Simulation summary

r²SCAN predicts that Y3IrTe2 (C2/m) has a shear modulus G of 31 GPa and an E of 80 GPa.
r²SCAN gives K3Ca12Bi4Se3Br9 (R32) a shear modulus G of 19 GPa and an E of 48 GPa.
r²SCAN gives the Bi14WO24(1-11) surface (P1) a surface energy γ of 0.25 J/m^2.
r²SCAN predicts that NaSrPaZrO6 (Pc) has an atomic volume of 14.3 Å3/atom.